Simulation summary

r2SCAN+rVV10 run on (10-17)-oriented GeHP surface [R3m] (remark: may be polar) finished: surface energy per unit area = 0.61 J/m^2
DFT (r2SCAN) run on SiS2 [I4122], (101) surface (remark: may be polar) finished: surface energy per unit area = 0.26 J/m^2
DFT (r2SCAN) run on (211)-oriented cubic O3SrV surface, same orientation, cut at a different position finished: surface energy per unit area = 1.77 J/m^2
DFT (r2SCAN) run on (112)-oriented Cu2S4TiZn surface [I-4] finished: surface energy per unit area = 0.60 J/m^2